Computed values

When SmAuSb2 [P4/nmm] (element: Au) is calculated with r2SCAN meta-GGA, the average screening-induced shift of the gold 4f7/2 level is 0.18 eV.